Calculated properties

formula & symmetry & method & remark & ΔE$_f$ [eV atom⁻¹] \\
\hline
NbW$_2$MoC$_4$ & Cmm2 & mBEEF & - & -0.11 \\
HgGaAsS & R3m & DFT (LDA) & - & -0.35 \\
InGa3As4 & Amm2 & PET-OMAD-S+D3(BJ) (machine-learned potential) & - & -0.21 \\
Ag$_4$Si & Im$\bar{3}$m & AM05 & - & 0.26 \\
PdAg3 & Pm-3m & PET-OMat-S (machine-learned potential) & - & -0.07 \\
TaW$_2$Ge$_6$ & C222 & PET-OMat-S (machine-learned potential) & - & 0.03 \\
MgSc$_2$HfO$_6$ & R$\bar{3}$ & MACE-MPA-0 (machine-learned potential) & - & -3.44 \\
In$_3$Ga$_2$Sb$_5$ & R3m & r2SCAN+SOC & doubtful: it includes the strain energy of another functional's geometry & -0.22 \\
WPt & Pmma & LAK & - & -0.20 \\
Ba4Se3Te & Pmmm & PET-MAD-S 1.6 (machine-learned potential) & - & -2.34 \\
RbAgNa$_2$SeS & Imm2 & DFT-PBEsol & - & -0.64 \\
Mn$_6$Zn$_2$CN & Fm$\bar{3}$m & MACE-MPA-0 (machine-learned potential) & - & -0.18 \\
HfSiCSn & P3m1 & MACE-MPA-0 (machine-learned potential) & - & 0.47 \\
BaIr$_2$Sb$_2$ & I4/mmm & DFT-HSE06 & - & -0.60 \\
VNb2TaC4 & Pmmm & r2SCAN+D3(BJ)-ATM & - & -0.65 \\
SrMn2C2 & I4/mmm & optB88-vdW & doubtful: it relaxed to a cell whose proportions differ from the given one's by over 8% & -0.22 \\
Ag2ZnSnS3Se & P1 & DFT-r2SCAN & - & -0.50 \\
Ti$_4$C$_3$ & Cmmm & DFT-PBEsol & - & -0.87 \\
ZrIrCoAl & F$\bar{4}$3m & DFT-HSE06 & - & -0.98 \\
CaPdBi & F$\bar{4}$3m & DFT-PBEsol & - & -0.71 \\
AgHg$_2$GaS$_4$ & I$\bar{4}$2m & DFT (LDA) & doubtful: it includes the strain energy of another functional's geometry & -0.41 \\
W$_2$InSi$_3$ & P4mm & DFT (LDA) & - & -0.13 \\
PbSiP$_2$ & I$\bar{4}$2d & RPA@r2SCAN & - & -0.04 \\
HSbS$_2$ & C2/m & rVV10 & - & -0.29 \\
VPd$_2$Zn & P4/mmm & DFT-PBEsol & - & -0.39 \\
InGa$_2$AlAs$_4$ & I$\bar{4}$2m & BEEF-vdW & - & -0.34 \\
YAgOSe & P4/nmm & DFT-HSE06 & - & -2.13 \\
PbMgC$_2$O$_6$ & R$\bar{3}$ & DFT-r2SCAN & - & -1.88 \\
Ta$_2$MoSi & Ama2 & r2SCAN+SOC & - & -0.39 \\
MgAgGaSe$_3$ & Cm & DFT (LDA) & doubtful: it includes the strain energy of another functional's geometry & -0.64 \\
TaW$_3$Mo$_4$ & Pmmm & rSCAN & doubtful: it includes the strain energy of another functional's geometry & -0.07 \\
RuRh$_3$ & Pm$\bar{3}$m & RPA@r2SCAN & - & 0.03 \\